DFT results

[PET-OMat-S (machine-learned potential)] trigonal WTaS4 (P-3m1), N_S (site 4 of 4), 1 in 24 (remark: doubtful: it includes the strain energy of another functional's geometry): substitution energy = 0.98 eV
[r²SCAN] hexagonal PbNbS2 (P63/mmc), Te_S, 1 in 16: substitution energy = 1.62 eV
[PBE+D3(BJ)] triclinic Bi2AlGa (P1), Sb_Bi (site 6 of 6), 1 in 12 (remark: doubtful: it includes the strain energy of another functional's geometry): substitution energy = -0.43 eV
[GGA-PBE] rhombohedral Ti2CN (R-3m), Hf_Ti, 1 in 14: substitution energy = 0.12 eV
[GGA-PBE] trigonal MoWSe2Te2 (P3m1), Ta_W, 1 in 4 (remark: doubtful: it includes the strain energy of another functional's geometry): substitution energy = -0.68 eV
[PET-OMat-S (machine-learned potential)] tetragonal AlBN2 (P-4m2), Zn_Al, 1 in 8: substitution energy = 3.54 eV
[PET-OMAD-S (machine-learned potential)] hexagonal Pd4GeSi (P-6), Zn_Ge (site 3 of 3), 1 in 6: substitution energy = 0.30 eV
[RPBE] tetragonal GaB2P3 (I-4m2), Si_P (next to 2 B), 1 in 15 (remark: doubtful: it includes the strain energy of another functional's geometry): substitution energy = 0.94 eV
[GGA-PBE] MoB2 (P63/mmc), N substituting for B (site 2 of 3), 1 in 32: substitution energy = 4.33 eV
[SevenNet-l3i5 (machine-learned potential)] orthorhombic PbCdTi2 (Pmmm), Al_Cd, 1 in 8: substitution energy = -0.89 eV
[PET-MAD-S 1.6 (machine-learned potential)] chalcopyrite CdSiAs2 (I-42d), Cu_Cd, 1 in 8: substitution energy = 0.59 eV
[PET-OMat-S (machine-learned potential)] A15 Nb3Ga (Pm-3n), Si substituting for Ga, 1 in 8: substitution energy = -0.75 eV
[MACE-MPA-0 (machine-learned potential)] tetragonal LaC2 (I4/mmm), Ba_La, 1 in 8: substitution energy = 1.40 eV
[SevenNet-0+D3(BJ) (machine-learned potential)] trigonal Ga2AsSb (P3m1), Te_Sb, 1 in 9: substitution energy = -0.32 eV
[GGA-PBE] monoclinic ZrHf3Se5Te3 (Pm), P_Se (site 2 of 5), 1 in 10 (remark: doubtful: it includes the strain energy of another functional's geometry): substitution energy = 1.47 eV
[GGA-PBEsol] monoclinic GeSi5N8 (Pm), C_N (site 6 of 8), 1 in 24: substitution energy = 3.64 eV
[r²SCAN] InGa2PAs2 (P3m1), Si substituting for Ga (next to 1 As and 3 P), 1 in 8 (remark: doubtful): substitution energy = 1.54 eV
[r2SCAN+rVV10] β-PbO (Pbcm), Al_Pb, 1 in 16 (remark: doubtful: it includes the strain energy of another functional's geometry): substitution energy = -1.72 eV
[PET-OMAD-S (machine-learned potential)] monoclinic Al6NbTa (C2/m), Zn_Al (next to 8 Al, 2 Nb and 2 Ta), 1 in 18: substitution energy = 0.24 eV
[r²SCAN] triclinic Ge6Si (P-1), Sb_Ge (site 1 of 6), 1 in 24 (remark: doubtful: it includes the strain energy of another functional's geometry): substitution energy = 1.01 eV
[rev-vdW-DF2] monoclinic MoTiPdS6 (Cm), As_S (site 4 of 6), 1 in 18 (remark: doubtful: it includes the strain energy of another functional's geometry): substitution energy = 1.38 eV
[GGA-PBEsol] ilmenite-type ZnGeO3 (R-3), In substituting for Ge, 1 in 8: substitution energy = 2.87 eV
[GGA-PBE] TiCoNiSi3 (R3m), Mo substituting for Ti, under -1% of biaxial strain in the (0001) plane (on the ordered crystal's own axes), 1 in 4: substitution energy = 0.59 eV
[GGA-PBEsol] KTaO3 (Pm-3m), Ti substituting for Ta, 1 in 8: substitution energy = 2.10 eV